Simulation summary

| Formula | Symmetry | Method | Result |
|---|---|---|---|
| Zr5TiSi4 | No. 83 | DFT (PBEsol) | c33 205.2 GPa; c44 118.2 GPa; Poisson's ratio (Voigt–Reuss–Hill average) 0.228; polycrystalline P-wave velocity 6.864 km s⁻¹; isotropic aggregate VS 4.073 km s⁻¹; Debye temperature (elastic) 515.0 K |
| HfTaNi6 | P-6m2 | hybrid DFT (HSE06) | c33 384.8 GPa; c44 71.66 GPa; Poisson's ratio (Voigt–Reuss–Hill average) 0.307; polycrystalline P-wave velocity 5.364 km s⁻¹; isotropic aggregate VS 2.833 km s⁻¹; Debye temperature (elastic) 409.1 K |
| BaSrCa2Zn | P4/mmm | DFT (PBEsol) | c33 32.05 GPa; c44 7.33 GPa; orientationally averaged unscreened plasma frequency 2.554 eV; intraband plasma energy for polarisation parallel to the basal plane 2.549 eV; c-axis Drude plasma frequency 2.565 eV; orientation-averaged ρλ product 21.17 10⁻¹⁶ Ω m² |
| InSiO3 | No. 162 | hybrid DFT (HSE06) | c33 188.7 GPa; c44 45.09 GPa; highest phonon frequency at q = 0 for the cell used in the calculation 895.0 cm⁻¹; Poisson's ratio (Voigt–Reuss–Hill average) 0.303; polycrystalline P-wave velocity 6.766 km s⁻¹; isotropic aggregate VS 3.598 km s⁻¹ |
| Sc3GaC | No. 194 | DFT (PBEsol) | c33 115.5 GPa; c44 26.31 GPa; Poisson's ratio (Voigt–Reuss–Hill average) 0.245; polycrystalline P-wave velocity 5.736 km s⁻¹; isotropic aggregate VS 3.332 km s⁻¹; Debye temperature (elastic) 424.2 K |
| AgCu2SbSe4 | No. 121 | DFT (PBEsol) | c33 78.03 GPa; c44 24.95 GPa; Poisson's ratio (Voigt–Reuss–Hill average) 0.370; polycrystalline P-wave velocity 3.865 km s⁻¹; isotropic aggregate VS 1.756 km s⁻¹; Debye temperature (elastic) 205.7 K |
| SrHfPt | No. 129 | DFT (PBEsol) | c33 68.89 GPa; c44 20.70 GPa; orientationally averaged unscreened plasma frequency 3.461 eV; intraband plasma energy for polarisation parallel to the basal plane 4.102 eV; c-axis Drude plasma frequency 1.511 eV; orientation-averaged ρλ product 17.08 10⁻¹⁶ Ω m² |
| Ti4Fe | No. 87 | DFT (PBEsol) | c33 239.6 GPa; c44 48.36 GPa; Poisson's ratio (Voigt–Reuss–Hill average) 0.329; polycrystalline P-wave velocity 6.160 km s⁻¹; isotropic aggregate VS 3.111 km s⁻¹; Debye temperature (elastic) 422.6 K |
| LuScN2 | No. 156 | DFT (PBEsol) | c33 406.2 GPa; c44 157.2 GPa; Poisson's ratio (Voigt–Reuss–Hill average) 0.186; polycrystalline P-wave velocity 6.891 km s⁻¹; isotropic aggregate VS 4.278 km s⁻¹; Debye temperature (elastic) 612.3 K |
| Ta2W3Ni | No. 166 | DFT (PBEsol) | c33 424.9 GPa; c44 56.64 GPa; orientationally averaged unscreened plasma frequency 3.708 eV; intraband plasma energy for polarisation parallel to the basal plane 3.895 eV; c-axis Drude plasma frequency 3.303 eV; orientation-averaged ρλ product 10.24 10⁻¹⁶ Ω m² |
| Ca2Pd3Cu | No. 166 | DFT (PBEsol) | c33 171.6 GPa; c44 34.05 GPa; orientationally averaged unscreened plasma frequency 4.153 eV; intraband plasma energy for polarisation parallel to the basal plane 4.016 eV; c-axis Drude plasma frequency 4.414 eV; orientation-averaged ρλ product 16.33 10⁻¹⁶ Ω m² |
| In5NAs3Sb | R3m | DFT (PBEsol) | c33 110.5 GPa; c44 20.69 GPa; Poisson's ratio (Voigt–Reuss–Hill average) 0.336; Vickers hardness predicted by an empirical model 3.169 GPa; polycrystalline P-wave velocity 3.815 km s⁻¹; isotropic aggregate VS 1.897 km s⁻¹ |